First-principles data

clean molybdenum (110) surface, reaction AlMe2(OiPr) → C5H12AlO* + H* (by C-H scission; AlMe2(OiPr) = isopropoxodimethylaluminium), 1.12 nm² cell, gas at 10 Pa by transition-state theory on r²SCAN+rVV10 (remark: this method missed its lab check on sticking probabilities; a lower path may exist; other bonds change too; with estimated vibrations) → log10 of the net rate per site in s⁻¹ at 150 °C, for this reaction in the absence of competing ones 4.4, log10 of the net rate per site in s⁻¹ at 250 °C, for this reaction in the absence of competing ones 4.3, log10 of the net rate per site in s⁻¹ at 350 °C, for this reaction in the absence of competing ones 4.3, log10 of the net rate per site in s⁻¹ at 450 °C, for this reaction in the absence of competing ones 4.3
InGaZnO4 with an amorphous structure, H atom (neighbours Ga at 1.64 Å (which has 4 O), In at 2.07 Å (5 O); nearest O at 2.49 and 2.49 Å) at an O vacancy holding one H (charge 0; as H on metal; the missing O was bonded to 2 In, 1 Ga and 1 Zn; nearest metals Ga at 2.1 Å, In at 2.2 Å, Zn at 2.3 Å, In at 2.3 Å and Zn at 3.3 Å) by LAK on r²SCAN geometries (remark: a learned potential made the glass; the structure isn't a minimum in HSE06; it may ionize in a larger cell; this form is never the stable one in HSE06) → site-projected s spin magnetisation (PAW sphere) 0.007 electrons